Computed values

A surface Cu atom (bonded to 9 Cu, and to N of the adsorbate; 0.2 Å above the adsorbate-free surface's top heavy atom) beside intact adsorbed SiH2(NHtBu)2 on bare Cu(111) slab (at a coverage of 0.67/nm²) was studied in PBEsol ΔSCF on r²SCAN+rVV10 geometries (remark: its lab check passed, but had no case like this), where its E_B(Cu 2p3/2) (E_F = 0, calibrated to one experimental line) equals 932.59 eV and its Cu 2p3/2 binding energy shift relative to the substrate peak equals -0.22 eV.